Simulation summary

r2SCAN on HSE06 geometries gives a substitutional Au impurity (Au_C) in C in Fd-3m, no. 227 (charge +2, spin 1/2, about C3v symmetry, nucleus: C with 4 C at 1.52 to 1.54 Å, 3.64 Å from the atom with the most spin, mean of 3 alike) a ∫(ρ↑ − ρ↓) dV over the atom's Voronoi cell of 0.011 electrons.
DD-PBE0 on HSE06 geometries gives Se on the O site (Se_O) in monoclinic ZrO2 in P2_1/c, no. 14 (charge -1, spin 1/2, on the O site with 3 Zr at a mean 2.09 Å, about C1 symmetry, nucleus: Zr with 6 O at 2.14 to 2.27 Å and 1 Se at 2.49 Å, with the most spin) a ∫(ρ↑ − ρ↓) dV over the atom's Voronoi cell of 0.374 electrons.
r2SCAN on HSE06 geometries predicts that interstitial Ru (Ru_i) in 4H-SiC (4H polytype, charge -1, spin 1/2, about C1 symmetry, nucleus: Si with 3 C at 1.85 to 1.96 Å and 1 Ru at 2.16 Å, 2.16 Å from the atom with the most spin) has a ∫(ρ↑ − ρ↓) dV over the atom's Voronoi cell of 0.031 electrons.
DD-PBE0 on HSE06 geometries gives Sc on the La site (Sc_La) in A-La2O3 (charge -1, spin 1/2, about Cs symmetry, nucleus: La with 7 O at 2.36 to 2.87 Å, 3.8 Å from the atom with the most spin, mean of 2 alike) (remark: the cell is far too small for this state) a ∫(ρ↑ − ρ↓) dV over the atom's Voronoi cell of 0.061 electrons.
r2SCAN on HSE06 geometries gives a Ba–vacancy defect pair (Ba_Hf–V_O) in monoclinic HfO2 in P2_1/c, no. 14 (charge -1, spin 1/2, on the O site with 3 Hf at a mean 2.08 Å, about C1 symmetry, nucleus: O with 4 Hf at 2.07 to 2.25 Å, 5.52 Å from the atom with the most spin) a ∫(ρ↑ − ρ↓) dV over the atom's Voronoi cell of 0.011 electrons.
DD-PBE0 on HSE06 geometries gives a vacancy–H defect pair (V_Ga–H_i) in cubic GaP (charge -1, spin 1/2, about Cs symmetry, nucleus: P with 3 Ga at 2.35 to 2.36 Å, with the most spin) a ∫(ρ↑ − ρ↓) dV over the atom's Voronoi cell of 0.521 electrons.
DD-PBE0 on HSE06 geometries predicts that a Ge–vacancy defect pair (Ge_Y–V_O) in cubic Y2O3 in Ia-3, no. 206 (charge 0, spin 1/2, on the Y site with 6 O at a mean 2.28 Å, about C1 symmetry, nucleus: Y with 5 O at 2.21 to 2.30 Å, 3.79 Å from the atom with the most spin) (remark: this charge is never the stable one) has a ∫(ρ↑ − ρ↓) dV over the atom's Voronoi cell of 0.155 electrons.
PBEsol on HSE06 geometries predicts that Pt on Si's site next to S on Si's site in diamond cubic Si in Fd-3m (charge -1, spin 1/2, about Cs symmetry, nucleus: Si with 1 Pt at 2.35 Å and 3 Si at 2.35 to 2.37 Å, 2.35 Å from the atom with the most spin, mean of 2 alike) (remark: this charge is never the stable one) has a ∫(ρ↑ − ρ↓) dV over the atom's Voronoi cell of 0.101 electrons.
PBEsol on HSE06 geometries predicts that a P–P defect pair (P_In–P_In) in ZB InP (charge +1, spin 1/2, about C1 symmetry, nucleus: P with 3 P at 2.24 to 2.27 Å, part of the defect, 5.02 Å from the atom with the most spin) (remark: this charge is never the stable one) has a ∫(ρ↑ − ρ↓) dV over the atom's Voronoi cell of 0.006 electrons.
r2SCAN on HSE06 geometries predicts that Ag on the Si site (Ag_Si) in zinc-blende Si0.5Ge0.5 (an ordered alloy, charge +1, spin 1, about Cs symmetry, nucleus: Ge with 3 Si at 2.37 to 2.40 Å and 1 Ag at 2.53 Å, 4.16 Å from the atom with the most spin, mean of 2 alike) has a ∫(ρ↑ − ρ↓) dV over the atom's Voronoi cell of 0.229 electrons.
HSE06 predicts that a C–N defect pair (C_O–N_O) in ordered Hf0.5Zr0.5O2 in Pc, no. 7 (polar orthorhombic phase, Hf and Zr in alternate (001) planes, charge 0, spin 1/2, on the O site with 2 Hf and 2 Zr at a mean 2.19 Å and the O site with 2 Hf and 2 Zr at a mean 2.19 Å, about C1 symmetry, nucleus: Hf with 6 O at 2.02 to 2.22 Å and 1 N at 2.41 Å, 3.63 Å from the atom with the most spin) has a ∫(ρ↑ − ρ↓) dV over the atom's Voronoi cell of 0.024 electrons, a PAW-sphere s spin population of the atom of 0.001 electrons, a l = 1 component of the spin population in the atom's PAW sphere of 0.001 electrons and a d-projected spin magnetization within the atom's PAW sphere of 0.017 electrons.
HSE06 gives a substitutional Cr impurity (Cr_Ge) in diamond-cubic Ge in Fd-3m, no. 227 (at the measured lattice, charge 0, spin 1, about Td symmetry, nucleus: Ge with 4 Ge at 2.45 Å, 7.97 Å from the atom with the most spin, mean of 12 alike) (remark: may be spin-contaminated) a ∫(ρ↑ − ρ↓) dV over the atom's Voronoi cell of -0.010 electrons and a l = 1 component of the spin population in the atom's PAW sphere of -0.005 electrons.
DD-PBE0 on HSE06 geometries predicts that Si on Al's site next to Si on Al's site in α-Al2O3 in R-3c (charge +1, spin 1/2, about C1 symmetry, nucleus: Si with 3 O at 1.70 to 1.73 Å, part of the defect and with the most spin) (remark: this charge is never the stable one) has a ∫(ρ↑ − ρ↓) dV over the atom's Voronoi cell of 0.522 electrons.
r2SCAN on HSE06 geometries gives a Hf–vacancy defect pair (Hf_Si–V_N) in β-Si3N4 (charge -2, spin 1/2, on the N site with 3 Si at a mean 1.74 Å, about Cs symmetry, nucleus: Si with 4 N at 1.68 to 1.76 Å, 3.06 Å from the atom with the most spin) a ∫(ρ↑ − ρ↓) dV over the atom's Voronoi cell of 0.058 electrons.
HSE06 predicts that a Sn–Cu defect pair (Sn_Si–Cu_i) in α-quartz SiO2 in P3_221, no. 154 (charge 0, spin 1/2, about C1 symmetry, nucleus: Si with 4 O at 1.59 to 1.62 Å, 3.21 Å from the atom with the most spin) (remark: this charge is never the stable one) has a ∫(ρ↑ − ρ↓) dV over the atom's Voronoi cell of 0.003 electrons, a l = 1 component of the spin population in the atom's PAW sphere of 0.001 electrons and a d-projected spin magnetization within the atom's PAW sphere of 0.001 electrons.
PBEsol on HSE06 geometries predicts that Au on the Ga site (Au_Ga) in zinc-blende GaAs in F-43m, no. 216 (charge 0, spin 1, about C3v symmetry, nucleus: As with 4 Ga at 2.45 to 2.47 Å, 6.19 Å from the atom with the most spin, mean of 6 alike) (remark: the ground state is unsure; sensitive to the k-mesh) has a ∫(ρ↑ − ρ↓) dV over the atom's Voronoi cell of 0.041 electrons.